crystal & method & remark & migration barrier of the Ta_Ru–V_Ru complex in the [0001] direction [eV] & Ta interstitial(cy) migration barrier along [0001] [eV] & Ta interstitial(cy) migration barrier along [4$\bar{5}$10] [eV] \\
\hline
Ta diffusion along the Σ7 (21-30)[0001] symmetric tilt grain boundary in hcp Ru & DFT (PBEsol) & the same calculation in r2SCAN missed its lab check; may depend on the cell's width & 2.57 & 2.47 & 4.50 \\